In-Ga-Zn oxide (amorphous, 1:3:6 metal atomic ratio), Zn atom (bonded to 4 O; 3.49 Å from the defect) at an O vacancy (charge +2; the missing O was bonded to 2 Ga and 1 Zn; nearest metals Ga at 2.0 Å, Zn at 2.5 Å, Zn at 3.1 Å, Ga at 3.2 Å and Zn at 3.4 Å)
functional: HSE06 on r2SCAN geometries
remark: such values missed their lab check; a learned potential made the glass; includes a lasting rearrangement of the glass
quadrupole coupling C_Q of ⁶⁷Zn: 15.2 MHz